Computed values

r²SCAN gives ordered In0.5Ga0.5Sb0.5As0.5 (P3m1) a density of states N(E) averaged over approximately EF ± 0.4 eV of 0.091 states/eV per atom.
GGA-PBE predicts that As2BeGe (R3m) has a density of states N(E) averaged over approximately EF ± 0.4 eV of 0.073 states/eV per atom.
GGA-PBEsol predicts that RuCu2Al6 (P-3m1) has a density of states N(E) averaged over approximately EF ± 0.4 eV of 0.388 states/eV per atom.
DFT-LDA gives CdLiPt3Zn3 (P-4m2) a density of states N(E) averaged over approximately EF ± 0.4 eV of 0.329 states/eV per atom.
vdW-DF-C09 gives MoNbPd2Si2 (Pmn21) a density of states N(E) averaged over approximately EF ± 0.4 eV of 0.575 states/eV per atom.
GGA-PBE predicts that a Ru_Ni^{0} center in AgAl4Ni2Ru (R-3m) (supercell size: 32 atoms) has a density of states N(E) averaged over approximately EF ± 0.4 eV of 0.344 states/eV per atom.
r²SCAN predicts that a Sn_In center (next to 1 S and 3 Te) in In2STe2 (Cm) (1 out of 12) has a density of states N(E) averaged over approximately EF ± 0.4 eV of 0.139 states/eV per atom.
GGA-PBEsol gives D022-TiGa3 (I4/mmm) a density of states N(E) averaged over approximately EF ± 0.4 eV of 0.376 states/eV per atom.
GGA-PBE gives CGe2Si (Pmm2) a density of states N(E) averaged over approximately EF ± 0.4 eV of 0.231 states/eV per atom.
r²SCAN predicts that Ta3Nb3C4N2 (Pm) has a density of states N(E) averaged over approximately EF ± 0.4 eV of 0.399 states/eV per atom.
GGA-PBEsol gives diamond-cubic germanium a density of states N(E) averaged over approximately EF ± 0.4 eV of 0.041 states/eV per atom, a modulus of rigidity (Hill average) of 47.67 GPa, an isotropic Young's modulus in the Voigt–Reuss–Hill (VRH) scheme of 116.1 GPa, an elastic constant C11 of 115.4 GPa, an elastic constant C12 of 45.05 GPa and an elastic constant C44 of 58.45 GPa. Measurements on Ge (Fd-3m) find a shear modulus of 53 GPa, a Young's modulus of 138 GPa, a C11 of 128.5 GPa (300 K), a C12 of 48.3 GPa (diamond, 300 K) and a C44 of 67.1 GPa (diamond structure).
r²SCAN gives a C_N center (next to 2 Ti and 4 Zr) in N5Ti4Zr4 (P-4m2) (dopant: C, 10%) a density of states N(E) averaged over approximately EF ± 0.4 eV of 0.557 states/eV per atom.
GGA-PBE gives a Sc_Ti center (site 1 of 4) in PdSi8Ti4Zr3 (Pm) (dopant: Sc, 12.5%) a density of states N(E) averaged over approximately EF ± 0.4 eV of 0.547 states/eV per atom.
rev-vdW-DF2 predicts that a V_Se^{0} center (site 3 of 4) in Mo2NbSe8W (P-6m2) (supercell size: 36 atoms) has a density of states N(E) averaged over approximately EF ± 0.4 eV of 0.299 states/eV per atom.
PBE+D3(BJ) predicts that a Bi_S center (next to 3 Mo) in HfMoS4 (P-6m2) (dopant: Bi, 6.25%) has a density of states N(E) averaged over approximately EF ± 0.4 eV of 0.343 states/eV per atom.
GGA-PBEsol predicts that a Cl_O center in rutile-type ruthenium oxide (1 out of 16) has a density of states N(E) averaged over approximately EF ± 0.4 eV of 0.628 states/eV per atom.
GGA-PBEsol predicts that a Cu_Al^{0} center (next to 6 Al, 3 Cu and 2 Pt) in Al3CuPt (P3m1) (supercell size: 30 atoms) has a density of states N(E) averaged over approximately EF ± 0.4 eV of 0.207 states/eV per atom.
GGA-PBEsol predicts that Nb substituting for Mo (next to 4 Mo and 4 W) in WMo2 (C2/m) (1 in 24) has a density of states N(E) averaged over approximately EF ± 0.4 eV of 0.565 states/eV per atom.
vdW-DF predicts that a Cl_S center in thiospinel CuS4Ti2 (dopant: Cl, 6.25%) (remark: doubtful) has a density of states N(E) averaged over approximately EF ± 0.4 eV of 0.588 states/eV per atom.
GGA-PBE gives a neutral Mg vacancy in MgRuSn4 (I4/mcm) (24-atom cell) (remark: doubtful) a density of states N(E) averaged over approximately EF ± 0.4 eV of 0.293 states/eV per atom.
GGA-PBEsol gives a V_P^{0} center (next to 6 Ti) in CPTiW (P-6m2) (supercell size: 32 atoms) a density of states N(E) averaged over approximately EF ± 0.4 eV of 0.453 states/eV per atom.
r²SCAN predicts that a nanosheet of ordered Hf0.5Ti0.5SSe (remark: doubtful) has a density of states N(E) averaged over approximately EF ± 0.4 eV of 0.094 states/eV per atom.
PW91 predicts that ZrTaC2 (P4/mmm) (remark: doubtful) has a density of states N(E) averaged over approximately EF ± 0.4 eV of 0.290 states/eV per atom.
GGA-PBE predicts that a V_Ni^{0} center in As2Ni2Sr (I4/mmm) (25-atom supercell, +1.2% in-plane biaxial strain, (001)-oriented in the ordered crystal's frame) has a density of states N(E) averaged over approximately EF ± 0.4 eV of 0.629 states/eV per atom.